Calculated properties

[evGW0 from r²SCAN] CdGeN2 (space group Pna21): least direct gap by evGW0 = 2.44 eV
[DFT-r2SCAN] IrB (space group P-6m2): net magnetic moment = 0.00 μB per atom